First-principles data

With LAK on r2SCAN geometries, we obtain for an O atom (bonded to 1 Ga and 3 Zn at 1.87 to 2.12 Å) in amorphous Ga-Zn-O with Ga:Zn = 1:5 (quenched sample no. 4, free of defects) (remark: such values missed their lab check; a learned potential made the glass) a ¹⁷O C_Q of -2.85 MHz.

With RPBE//rev-vdW-DF2, we obtain for surface reaction CH2NH* → CH2* + NH* over Al-terminated D0_23-ZrAl3(110) (remark: not checked against measurements) a ΔE of reaction with adsorbates at infinite separation of -1.30 eV.

Calculations on Zn/Sb co-substituted anatase TiO2 with 2 Zn and 4 Sb on the Ti sublattice per 12 f.u. (lowest arrangement found, stress-free, space group Cc) with r2SCAN+rVV10 (remark: not checked against measurements) yield an O contribution to the valence band maximum of 0.83, a Zn contribution to the valence band maximum of 0.13, a relative contribution of Ti orbitals to the CB edge of 0.89 and a relative contribution of O orbitals to the CB edge of 0.10.

Calculations on the product complex of the gas-phase ligand exchange TiH2CpCl + SiH4 → TiH3Cp + SiH3Cl (singlet) with r2SCAN-D4//ωB97X-D3(BJ) (remark: not checked against measurements) yield a ΔH(298 K) relative to separated reactants of 56.9 kJ mol⁻¹.

Calculations on the aqueous cleavage of the Ti-N bond of Ti(OH)3-NHTi(OH)3 (a cluster model of the oxidised surface of a nitride of Ti) by oxalic acid (3 further explicit waters, etchant at 1 mol/L, a path on which the metal first binds the new group) with LC-ωPBE-D3(BJ)/SMD//B3LYP-D4 (remark: this method missed its lab check; includes the metal's uptake of water; the metal may hold too few waters; forms with a further bridge, which can be much lower, were left out) yield a Gibbs free energy of association of the separated reactants into the reactant complex at 25 °C of -53.6 kJ mol⁻¹, a Gibbs free energy of the first transition state (Ti-O bond formation) relative to the separated reactants at 25 °C of -37.3 kJ mol⁻¹, a relative free energy ΔG of IM1 at 25 °C (bond still intact, new ligand other than water at the metal centre, separated reactants taken as zero) of -61.5 kJ mol⁻¹, a ΔG‡(TS2) with respect to the separated reactants for Ti–O bond formation at 25 °C of -29.4 kJ mol⁻¹ and a relative Gibbs energy of TS3 (Ti-N scission, 25 °C, separated reactants = 0) of -52.5 kJ mol⁻¹.

With r2SCAN+rVV10 on rev-vdW-DF2 geometries, we obtain for an ordered monolayer of the carboxylic acid C13H26O2 (R-COOH → RCOO* + H*, R = dodecyl, H* on a surface anion) on pristine (010) surface of β-Ga2O3 (packing density 1.46 molecules/nm², 1 per supercell) (remark: this kind of calculation missed its lab check; such changes were mostly too negative) a ΔWF upon coating (vacuum-level offset, band bending not included) of -1.25 eV.

With rev-vdW-DF2//r2SCAN+rVV10, we obtain for O3 adsorbed on a fluorinated anatase TiO2(001) surface with 4.7 F per nm² in terminal (singly coordinated) sites (adsorbed as the whole molecule, 0.78 per square nanometre) (remark: not checked against measurements; the real surface's reconstruction is left out) a binding energy to the surface (negative if bound) of -0.33 eV.

Calculations on a vacant O site near the interface of orthorhombic-phase Hf0.5Zr0.5O2(100) on amorphous Al2O3 (0.8 Å into the orthorhombic Hf0.5Zr0.5O2 from interface 1, total charge 0, reaction: the O vacancy + H2 → 2 H on its cations) with HISS + transition-state theory with a kT/h prefactor (remark: one path at one site in one model; the bonds that change differ from those named; a carrier stays in the bands, so the reacting atoms have another charge; not checked against measurements) yield a log10 of the reverse-reaction rate per second with zero-point vibrational energy correction, 125 °C of 5.9 and a log10 of the reverse-reaction rate per second with zero-point vibrational energy correction, 400 °C of 9.0.

Calculations on the breaking of the Si-O bond in a cluster model of SiO2, Si(OH)2F-OSiH3, on reaction with H3PO4 in the aqueous phase (4 extra explicit H2O, [etchant] = 1 M, associative pathway) with r2SCAN-D4/SMD//B3LYP-D4 (remark: this method missed its lab check) yield a ΔG‡ at 25 °C (maximum rise in G from the reactants or any prior minimum) of 56.2 kJ mol⁻¹ and a log10(k_Eyring/s⁻¹) per bond at 25 °C with 1 mol/L etchant of 2.9.

Calculations on Sn(C)-O(C) in C (Fd-3m) (charge +2, atom: O with 3 C at 1.61 to 1.63 Å and 1 Sn at 1.93 Å, part of the defect) with r2SCAN ΔSCF (remark: such values missed their lab check; one k-point can split like atoms by about 0.3 eV) yield an initial-state term of ΔEB(O 1s) (reference: interstitial O, defect charge 0) of 6.01 eV.

Calculations on gaseous SiFCl2I (name: dichlorofluoroiodosilane) with G0W0@ωB97X-D3(BJ)//ωB97X-D3(BJ) yield an IE of occupied level 7, numbered from the top with degenerate levels merged of 14.6 eV, an IE of occupied level 8, numbered from the top with degenerate levels merged of 16.7 eV, an IE of occupied level 9, numbered from the top with degenerate levels merged of 16.9 eV and an IE of occupied level 10, numbered from the top with degenerate levels merged of 19.2 eV.

Calculations on Ba-substituted polar orthorhombic HfO2 with Ba on 6.25% of cation sites and 3.12% of the O sites vacant to compensate it (single-domain (111) epitaxial film at +2% in-plane biaxial strain, single Hf30Ba2O62 SQS, 1 ∥ long axis, 3 ∥ polarization defined relative to the fluorite phase) with LDA (remark: not checked against measurements; functionals disagree widely) yield a d33,f along the film normal of 0.96 pm/V.

Calculations on Be on Si's site next to Ga on Si's site in 4H-SiC (P63mc) (in its lowest form at each charge) with DD-r2SCAN (remark: the spin is unsure; the pair may not be bound; not checked against measurements) yield a trap level Et − Ev (1−/2−) of 1.12 eV, a shift per unit pressure of the (-1/-2) defect level measured from the valence band edge, ET − EV of 1 meV/GPa and a pressure derivative of the (-1/-2) level depth below the conduction-band minimum of 2 meV/GPa.

Calculations on the third transition state in the aqueous cleavage of the Hf-N bond of HfF3-NHHf(OH)3 (a cluster model of the oxidised surface of a nitride of Hf) by HF2⁻ (3 further explicit waters, etchant at 1 mol/L, a path on which the metal first binds the new group; at this point: Hf-N breaks) with ωB97M-V/SMD//B3LYP-D4 yield a Hf-N Wiberg bond order (bond to the leaving group) of 0.08, a central Hf atomic charge (IAO) of 1.87 e and an IAO-derived partial atomic charge on the N being displaced of -0.97 e.

With r2SCAN, we obtain for Sc(Al)-Be(Al) in AlN (charge +1, C1 symmetry, atom: the defect's Be, with 3 N as neighbours) (remark: a nearby empty level may soften the modes too much) a highest local vibrational mode (LVM) frequency with only this atom allowed to move of 608 1/cm, a single-atom vibrational frequency along the axis of intermediate stiffness with all other atoms frozen of 579 1/cm, a single-atom vibrational frequency in the softest direction with all other atoms frozen of 403 1/cm and an Einstein wavenumber ν̃_E in the stiffest direction with the remaining atoms held fixed (supercell of 72 sites, one k-point) of 622 1/cm.

Calculations on Fe on Zn's site at the perfect screw dislocation in ZnSe (F-43m) (Burgers vector 1/2⟨110⟩, line along ⟨110⟩, lowest core structure found, one defect per 16.0 Å of line) with r2SCAN (remark: this method missed its lab check in Si) yield a dislocation binding energy for a Fermi level 0.12 eV above the valence band maximum, positive if attractive of 0.30 eV and a dislocation binding energy for a Fermi level 1.77 eV above the valence band maximum, positive if attractive of 0.18 eV.

Calculations on a Co atom (bonded to 3 C and N, and to 3 Mo of the surface) of intact adsorbed Co(CO)3(NO) on adsorbate-free Mo (110) facet (adsorbed at an areal density of 0.89/nm²) with r2SCAN ΔSCF on r2SCAN+rVV10 geometries (remark: its lab check passed, but had no case like this; its calibration, in a metal, may not carry over; less sure for a transition metal in a compound) yield a BE(Co 2p3/2) relative to the Fermi edge with single-line experimental calibration of 779.21 eV.

Calculations on h-BN-like ZnS with 16.7% Ca substitution on the cation sublattice, layers constrained to be planar (cell and ions relaxed to zero stress, single Zn40Ca8S48 SQS cell) with HSE06 on r2SCAN+rVV10 geometries (remark: not checked against measurements) yield a ΔEv relative to wurtzite (anion alignment) of 0.33 eV and a conduction-band offset relative to the wurtzite phase, aligned at the anions of -0.50 eV.

Calculations on the (111) surface of MgAl2O4 (Fd-3m) (spinel structure, 18.7 Å slab, relaxed in the 1×1 cell, a corrugated cut whose sides interlock by 0.65 Å, with Mg outermost on one side and O on the other, on the side cut with Mg outermost, for the Al atom 1.77 Å below the outermost atom) with r2SCAN (remark: may depend on the slab's thickness) yield a vertical shift from the bulk lattice site (positive towards the vacuum) of 0.23 Å, a lateral displacement relative to the bulk-terminated position of 0.12 Å, a net Bader charge of 2.52 e, a minimum Al-O distance of 1.834 Å and a local magnetic moment of 0.00 μB.

Calculations on a Co(B) center in cubic BN (charge 0, spin 1, about Cs symmetry, nucleus: B with 4 N at 1.51 to 1.57 Å, 2.63 Å from the atom with the most spin) with HSE06 (remark: in a test radical the isotropic part was over 25% off the all-electron value) yield an isotropic hyperfine parameter a for ¹¹B of 1.31 MHz and a ¹¹B anisotropic hyperfine constant b (A∥ = a + 2b) of 1.11 MHz.

Calculations on the dissociation of adsorbed Si2H6 into SiH3SiH2* and H* on Rh(211) bearing 1.7 hexafluoroacetylacetonate per nm² (1.78 nm² cell, hfac: hexafluoroacetylacetonate) with rev-vdW-DF2 (remark: this method missed its lab check on clean surfaces' barriers; the layer has a lower arrangement that the search missed; the search may have missed a lower arrangement of the layer; the saddle is mainly another motion than the bond's breaking) yield an energy of the activated complex relative to the reactant in the gas phase of -0.21 eV.

Calculations on an N atom (bonded to 2 H and N; accepting an H bond from N, donating an H bond to O) of intact adsorbed N2H4 on HfO2(001) (monoclinic, aminated, 3.8 bridging NH2 + 3.8 bridging OH per nm²) (adsorbed at an areal density of 0.95/nm²) with r2SCAN+rVV10 (remark: the surface is metastable, as it has a lower form) yield a smallest bond length d(N–H) of 1.01 Å, a largest bond length d(N–H) of 1.02 Å, a bond distance R(N–N) of 1.43 Å, an accepted H-bond length (H···acceptor, N donor) of 2.25 Å, a hydrogen-bond distance from the donated H to the O acceptor of 2.06 Å and a height above the topmost non-hydrogen atom of the adsorbate-free surface of 1.9 Å.

Calculations on the gas-phase proton-transfer reaction ScCl2F + HF → ScClF2 + HCl with PW6B95-D3(BJ)//ωB97X-D3(BJ) (remark: the same calculation in ωB97M-V missed its lab check on transition metals' reaction enthalpies) yield a ΔH_rxn at 298 K of -17.3 kJ mol⁻¹.

With r2SCAN ΔSCF, we obtain for an O atom (neighbours Ga at 1.89 Å (which has 4 O), Ga at 1.89 Å (4 O), In at 2.21 Å (5 O); 2.49 Å from the defect) at interstitial H (charge -1; as H on metal; nearest metals In at 1.7 Å, Ga at 2.4 Å, Ga at 2.9 Å, In at 2.9 Å and In at 3.2 Å) in amorphous multicomponent oxide with In, Ga and Zn cations in a mole ratio of 3:1:1 (remark: not checked against measurements; a learned potential made the glass; usually not the lowest form at this charge; without the cell's charged background, about 0.2 eV higher per unit of positive charge) an O 1s XPS binding energy shift vs. the mean over O atoms in the defect-free film of 0.25 eV.